Simulation summary

At the PBEsol level, Mg2Sc2Ti (I4/mmm) (+2.25% shear strain between [001] and [110]) shows a calculated band-gap energy of 0.00 eV.
At the rVV10 level, Nb₅CoRu₅Pt (Imm2, #44) (remark: doubtful: it includes the strain energy of another functional's geometry) shows a formation enthalpy of -0.24 eV atom⁻¹.
At the LAK level, CaAuSb (P63mc) (+2.4% biaxial strain in the (10-10) plane, other dimensions held) shows a calculated band-gap energy of 0.00 eV.
According to PET-OMAD-S (machine-learned potential), CdPbSSe (R3m) has a bulk modulus B of 63 GPa.
At the PBEsol level, ordered Mo₂.₅W₀.₅Ru₂ (P4/mmm, #123) shows a formation enthalpy of 0.25 eV atom⁻¹.
According to AM05, CrMnSb₂O₈ (Cmmm, #65) (strained +1.5% in shear between [010] and [100]) has a total magnetic moment per atom of 0.57 Bohr magnetons per atom.
According to r²SCAN+rVV10, Ni10SnSiSe4 (Cmmm) (-2.4% uniaxial strain along [001]) has a calculated band-gap energy of 0.00 eV.
At the PBEsol level, Ta4FeP (P4/mcc) (remark: doubtful: two programs disagree under PBEsol) shows a refractive index at 589 nm of 4.410, an extinction coefficient at 589 nm of 3.259 and an extinction coefficient at 193 nm of 2.574.
At the GW (G0W0@HSE06) level, C₄H₁₁NO₂S (Pmn2₁, #31) shows a calculated band-gap energy of 9.37 eV.
At the LDA level, Ba₂AgMg₄Al₃ (P4̄m2, #115) shows an atomic volume of 25.8 Å^3/atom.
At the r2SCAN level, NaC9H7O7 (P-1) (-1.5% uniaxial strain along [001], other dimensions held) (remark: doubtful) shows an orientationally averaged effective hole mass (harmonic average) of 2.625 mₑ.
At the MACE-MPA-0 (machine-learned potential) level, Sn₇S₅Se₂ (C2/m, #12) shows a bulk modulus B of 54 GPa.